Calculated properties

Within r2SCAN+rVV10, a surface O atom (bonded to 2 Ti, and to C of the adsorbate; 0.2 Å above the adsorbate-free surface's top heavy atom) beside intact adsorbed hexafluoroacetylacetone (enol) on TiO₂(101) (anatase, clean surface) (θ = 0.86 nm⁻²) (remark: at best metastable, as a reacted form is lower) is found to have a minimum bond distance r_min(O–Ti) of 2.01 Å, a maximum O–Ti bond length of 2.12 Å and a surface–adsorbate O–C bond length of 1.42 Å.